DFT results

formula	case	method	remark	result
a-Ta3N5	reaction Ta-N + H2S → Ta-SH + H-N of one molecule with one Ta-N bond, at one 2.01 Å bond picked for a low transition state and as typical, with the attacked Ta bonded to 5 N, and the leaving N to 3 Ta at angles of 101° and 141° to the bond	PBE0-D3(BJ) on r2SCAN+rVV10 geometries	a learned potential made the glass	calculated gap of the cell at Γ (before the molecule comes) 3.05 eV
amorphous As2Se3	reaction Se-Se + H2 → Se-H + H-Se of one molecule with one Se-Se bond, at one 2.36 Å bond picked as typical, with the attacked Se bonded to 1 Se and 1 As, and the leaving Se to 1 Se and 1 As at an angle of 97° to the bond	PBE0-D3(BJ) on r2SCAN+rVV10 geometries	a learned potential made the glass	calculated gap of the cell at Γ (before the molecule comes) 2.72 eV; calculated gap of the cell at Γ (with the molecule beside it, before it reacts) 2.70 eV; calculated gap of the cell at Γ (at the transition state) 2.42 eV; calculated gap of the cell at Γ (in the product) 2.66 eV